We ran HSE06 hybrid DFT on GdTe<sub>2</sub> in P4/nmm, tetragonal (-1% uniaxial strain parallel to [001]) (remark: doubtful) and found that its average DOS within approximately ±0.2 eV of the Fermi level is 0.150 states/eV per atom.